Simulation summary

| formula | space group | case | functional | conduction band minimum below the vacuum level [eV] |
|---|---|---|---|---|
| MgGeSb2 | I-42d | (001) surface, ending in half a plane of Sb over MgGe, from the bulk band edges | HSE | 4.01 |